[DFT-LDA] H4MgZnO4 in C2/m, +1.5% uniaxial strain along [010]: theoretical band gap = 3.25 eV
[PET-MAD-S 1.6 (machine-learned potential)] trigonal MoN2Nb in P-3m1, No. 164: lowest optical phonon at the zone centre (negative if imaginary) = 106.4 cm⁻¹